ordered Sn0.125Ge0.75Si0.125 in I-4, boron on the germanium site (B_Ge) (site 3 of 3), substituted fraction x = 1/24; r²SCAN; lattice constant a 5.689 Å; lattice constant c 11.39 Å; mean distance from the doped site to its 4 nearest neighbours 2.135 Å; change in volume per atom -3.134 %
EuHg3 in P63/mmc; HSE (remark: not the ground state); net magnetic moment 1.82 μB/atom
Zr3AlC2 MAX phase in P63/mmc, manganese on the zirconium site (Mn_Zr) (6-fold site), substituted fraction x = 1/18; SevenNet-l3i5 (machine-learned potential); substitution energy 3.84 eV
NaLiMn2Cl6 in R3; SevenNet-0 (machine-learned potential); bulk modulus 21 GPa
MgNi4P2 in P42/mnm, Cd substituting for Mg, 1 in 4; r²SCAN+SOC; density of states within about 0.4 eV of the Fermi level 0.519 states/eV per atom
MgCdZnTe3 in Imm2, (010) surface, 11.2 Å film; LDA; ionization energy 5.53 eV
(11-20)-oriented rosiaite-type manganese antimonate surface, 5.2 Å thick film; GGA-PBEsol; largest spin moment on one atom 1.018 μB
(0001)-oriented calcium iridate surface in R-3, 9.7 Å thick film; optB88-vdW; net magnetic moment 0.20 μB/atom
(11-20)-oriented Ni2AgAl3 surface in P3m1, 8.3 Å thick film; GAM; density of states within about 0.2 eV of the Fermi level 0.650 states/eV per atom
nickel carbodiimide in Cmcm; GGA-PBEsol; largest spin moment on one atom 1.060 μB
strontium aluminum niobate in I4/m, arsenic on the oxygen site (As_O) (site 1 of 2), substituted fraction x = 1/24; HSE; calculated widest gap near the Fermi level 1.646 eV; calculated gap between filled and empty levels 0.816 eV; net spin moment of the cell 1 μB; largest spin moment on one atom 0.366 μB
Hf2Ta4SiGe3 in Amm2; GGA-PBEsol; longitudinal speed of sound in a polycrystal 5.065 km/s; transverse speed of sound in a polycrystal 2.924 km/s; elastic Debye temperature 378.8 K
PdAg4Sn, slab cut parallel to the (100) plane, ≈9-Å-thick layer with the outermost Ag substituted by Au, indices in the ordered crystal's lattice basis; HSE; calculated band gap 0.00 eV
ZrTiTa2N4 in Pmm2, (001) biaxial strain ε∥ = -1%, ordered-cell indexing; rev-vdW-DF2; density of states within about 0.4 eV of the Fermi level 0.357 states/eV per atom
manganese disulfide, iron on the manganese site (Fe_Mn) in a sheet, 8.33% Fe doping; LDA (remark: doubtful: the moment doesn't fit the electron count, so bands are partly filled on this k-mesh); net spin moment of the cell 29.22 μB; largest spin moment on one atom 2.584 μB
Ti2TaSi4Ge2 in C2; WC (remark: doubtful: it includes the strain energy of another functional's geometry); energy of mixing from Ti2TaGe6 and Ti2TaSi6 in the C222 structure 14.47 meV/atom
(100)-oriented K2TlPO4 surface in Imm2, 11.3 Å thick film; r²SCAN+D4; ionization energy 4.93 eV
MnAuZn6 in P4/mmm, nickel on the gold site (Ni_Au), substituted fraction x = 1/4; SOGGA; density of states within about 0.4 eV of the Fermi level 0.350 states/eV per atom; spin polarisation near the Fermi level -20.61 %; net spin moment of the cell 12.95 μB; largest spin moment on one atom 3.162 μB
zirconium monotelluride in P4/nmm, 2D slab, 2L; sX-LDA; calculated band gap 0.00 eV
TiPdGe in P-6m2; HSE; density of states within about 0.2 eV of the Fermi level 0.251 states/eV per atom; mean Fermi velocity 6.236 10⁵ m/s
(001)-oriented ordered PbS0.5Se0.5 surface in P4/nmm, 12.3 Å thick film; TASK; ionization energy 4.42 eV
NbRh5 in Cmmm, (100) surface, 5.7 Å film; HSE; work function 4.71 eV
TaW2Co12 in I4/m; GGA-PBEsol; net magnetic moment 0.69 μB/atom
ScHfTe4 in P2/m; r²SCAN; density of states within about 0.2 eV of the Fermi level 0.350 states/eV per atom
Pd3PtAu2Zn2 in I4mm; HSE (remark: doubtful: it includes the strain energy of another functional's geometry); energy of mixing from Pd2AuZn and Pt2AuZn in the P4/mmm structure -3.337 meV/atom
HfSn2Pt2S10 in P3m1, aluminum on the tin site (Al_Sn) (site 1 of 2), substituted fraction x = 1/6; HSE (remark: doubtful: it includes the strain energy of another functional's geometry); substitution energy -0.41 eV
SrInBi2 in P4/mmm, neutral indium-site vacancy (V_In), relative to the pure elements, supercell of 32 atoms; PET-OMat-S (machine-learned potential); formation energy 0.31 eV
(100)-oriented Mn5ZnGa2 surface in I4/mmm, 5.6 Å thick film; GGA-PBEsol (remark: doubtful: the cells may be in different spin or electronic states, so their differences needn't come from the stated change); net magnetic moment 1.11 μB/atom
Cu4La3SbO4S2Se2 in I4mm; vdW-DF-cx (remark: doubtful: it includes the strain energy of another functional's geometry); energy of mixing from Cu2Sb2O2SSe and Cu2La2O2SSe in the P4mm structure -6.383 meV/atom
LiSnBr3 in R3c; GGA-PBEsol; lattice constant a 7.190 Å; lattice constant c 18.96 Å; density 4.288 g/cm³; mean distance to the nearest neighbour 2.703 Å; shortest distance between two atoms 2.666 Å
ZrTi2Pt2NiGe3 in Cm; TM (remark: doubtful: it includes the strain energy of another functional's geometry); formation energy -0.80 eV/atom
Ta3Nb2Mo in Cmmm; r²SCAN; density 12.99 g/cm³; mean distance to the nearest neighbour 2.767 Å; lattice constant a 3.277 Å; lattice constant b 13.73 Å; lattice constant c 4.686 Å; mean distance from Nb to its 8 nearest neighbours 2.831 Å